{"compound": "monoclinic HfO₂(-111) hydroxylated to 2.3 bridged and 2.3 terminal OH groups/nm²", "system": "surface O atom (bonded to 2 H and Hf; donating an H bond to Br; 0.4 Å above the adsorbate-free surface's top heavy atom) beside reacted HBr (split into Br (on Hf) and H (on O)), adsorbed at a surface density of 0.76 × 10¹⁴ per cm²", "method": "PBEsol ΔSCF on r²SCAN+rVV10 geometries", "remark": "its lab check passed, but had no case like this; other products may be lower", "O 1s binding energy (referenced to the vacuum level of the adsorbate-free surface, calibrated to one measured line) [eV]": 538.48, "ΔBE(O 1s) vs. the substrate peak [eV]": 3.13}
{"compound": "α-cristobalite SiO₂(101) with OSiMe3 and OH coverages of 2.4 and 2.4 nm⁻²", "system": "O atom (in C2H4O2; bonded to H and C) of reacted acetic acid (turned into C3H7O2 (with CH3 from the slab, on Si)), adsorbed at a surface density of 0.61 × 10¹⁴ per cm²", "method": "HSE06 ΔSCF on r²SCAN+rVV10 geometries", "remark": "its lab check passed, but had no case like this; one of several forms of this termination; other products may be lower", "O 1s binding energy (referenced to the vacuum level of the adsorbate-free surface, calibrated to one measured line) [eV]": 537.54, "ΔBE(O 1s) vs. the substrate peak [eV]": 0.31}
{"compound": "clean α-Al₂O₃(0001) slab", "system": "surface O atom (bonded to 3 Al, and to P of the adsorbate; level with the adsorbate-free surface's top heavy atom; one of 3 alike) beside reacted PCl3 (split into P (on O) and 3 × Cl (on Al)), adsorbed at a surface density of 0.73 × 10¹⁴ per cm²", "method": "r²SCAN ΔSCF on r²SCAN+rVV10 geometries", "remark": "its lab check passed, but had no case like this; other products may be lower", "O 1s binding energy (referenced to the vacuum level of the adsorbate-free surface, calibrated to one measured line) [eV]": 537.34, "ΔBE(O 1s) vs. the substrate peak [eV]": 2.00, "O 1s core-level shift excluding final-state screening, relative to the same line of the substrate [eV]": 2.15, "final-state contribution to the O 1s core-level shift relative to the substrate peak [eV]": -0.15}